Task: estimate the DD-PBE0 on HSE06 geometries result for the Ga_Si-V_C associate in 4H-silicon carbide (4H polytype, charge 0, spin 1/2, on the hexagonal site of Si and the quasi-cubic site of C, about Cs symmetry, nucleus: C with 4 Si at 1.87 to 1.89 Å, 4.88 Å from the atom with the most spin, mean of 2 alike).
Answer: isotropic ¹³C hyperfine coupling a 24.0 MHz, axial ¹³C hyperfine coupling b (A∥ = a + 2b) 2.85 MHz and net spin on the atom (in its Voronoi cell) 0.032 electrons

Q: What does r²SCAN on HSE06 geometries give for the Sn_C-V_C associate in diamond (carbon) (charge -1, spin 1/2, about C2h symmetry, nucleus: C with 4 C at 1.52 to 1.55 Å, 2.41 Å from the atom with the most spin, mean of 4 alike) (remark: in a test radical the isotropic part was over 25% off the all-electron value)?
A: The isotropic ¹³C hyperfine coupling a is 7.83 MHz and the axial ¹³C hyperfine coupling b (A∥ = a + 2b) is 1.76 MHz.

Q: What does HSE06 hybrid DFT give for the C_O-Mg_Hf associate in orthorhombic HfO2 (hafnium oxide) (space group Pca21, No. 29) (charge +1, spin 1/2, on the O site with 3 Hf at a mean 2.10 Å, about C1 symmetry, nucleus: C with 2 O at 1.39 to 1.41 Å, 1 Mg at 2.22 Å and 1 Hf at 2.26 Å, part of the defect and with the most spin) (remark: the electron may be partly the host's own)?
A: The isotropic ¹³C hyperfine coupling a is 74.6 MHz, the axial ¹³C hyperfine coupling b (A∥ = a + 2b) is 62.7 MHz, the net spin on the atom (in its Voronoi cell) is 0.579 electrons, the net s spin on the atom (in its PAW sphere) is 0.021 electrons and the net p spin on the atom (in its PAW sphere) is 0.311 electrons.

Task: estimate the HSE06 hybrid DFT result for the C_O-Fe_Ga associate in monoclinic gallium oxide (charge +1, spin 2, on the Ga site with 6 O at a mean 2.00 Å and the O site with 3 Ga at a mean 1.87 Å, about Cs symmetry, nucleus: C with 1 O at 1.44 Å, 2 Ga at 1.99 Å and 1 Fe at 2.09 Å, part of the defect, 2.09 Å from the atom with the most spin) (remark: may be spin-contaminated).
Answer: isotropic ¹³C hyperfine coupling a -11.0 MHz, axial ¹³C hyperfine coupling b (A∥ = a + 2b) -9.72 MHz, net spin on the atom (in its Voronoi cell) -0.407 electrons, net s spin on the atom (in its PAW sphere) -0.015 electrons and net p spin on the atom (in its PAW sphere) -0.230 electrons

Q: What does PBEsol on HSE06 geometries give for the C_Al-Si_Al associate in alpha-alumina (charge +1, spin 1/2, about C3 symmetry, nucleus: C with 3 O at 1.39 Å, part of the defect and with the most spin)?
A: The isotropic ¹³C hyperfine coupling a is 331 MHz, the axial ¹³C hyperfine coupling b (A∥ = a + 2b) is 73.8 MHz and the net spin on the atom (in its Voronoi cell) is 0.628 electrons.

Q: What does DD-PBE0 on HSE06 geometries give for the C_Si-In_Si associate in diamond cubic silicon (charge 0, spin 1/2, about Cs symmetry, nucleus: C with 3 Si at 1.94 to 1.95 Å and 1 In at 2.31 Å, part of the defect, 4.17 Å from the atom with the most spin) (remark: the cell is far too small for this state)?
A: The isotropic ¹³C hyperfine coupling a is -0.37 MHz, the axial ¹³C hyperfine coupling b (A∥ = a + 2b) is 1.14 MHz and the net spin on the atom (in its Voronoi cell) is 0.008 electrons.

Q: What does PBEsol on HSE06 geometries give for the C_N-Si_B associate in cubic BN (boron nitride) (space group F-43m, No. 216) (charge +1, spin 1/2, about C3v symmetry, nucleus: C with 3 B at 1.56 to 1.57 Å and 1 Si at 1.74 Å, part of the defect and with the most spin) (remark: probably depends on the cell's size)?
A: The isotropic ¹³C hyperfine coupling a is 39.8 MHz, the axial ¹³C hyperfine coupling b (A∥ = a + 2b) is 16.3 MHz and the net spin on the atom (in its Voronoi cell) is 0.149 electrons.